| compound | case | method | remark | O 1s binding energy shift without final-state effects, relative to the O average in the defect-free film [eV] | initial-state chemical shift of the O 1s XPS binding energy from the same atom's defect-free value [eV] |
|---|---|---|---|---|---|
| a-InGaZnO4 at a low density of 5.53 g/cm³ | O atom (bonded to 2 In and 1 Ga; 2.81 Å from the defect) at an O vacancy (charge +2; the missing O was bonded to 3 In and 1 Ga; nearest metals Ga at 2.1 Å, In at 2.3 Å, In at 2.6 Å, In at 2.6 Å and Ga at 3.3 Å) | r2SCAN | not checked against measurements; a learned potential made the glass; includes a lasting rearrangement of the glass; without the cell's charged background, about 0.2 eV higher per unit of positive charge; with the core hole its sign may differ | 0.38 | 0.44 |